Computed values

Experiment gives BaS (Fm-3m) a smallest direct gap of 3.94 eV (NaCl type, single crystal, 2 K, direct gap at X point). At the PBE0 level, rock-salt BaS (Fm-3m) shows a theoretical smallest direct gap of 3.96 eV.
According to OFR2, orthorhombic silicon disulfide has a theoretical smallest direct gap of 3.15 eV.
According to HSE06, corrected for spin-orbit coupling, CaTe2O5 (#14) has a theoretical smallest direct gap of 4.94 eV.
As measured, Lu2O3 (Ia-3) has a band gap of 5.8 eV (cubic). At the HSEsol level, lutetia (#206) shows a theoretical smallest direct gap of 5.28 eV.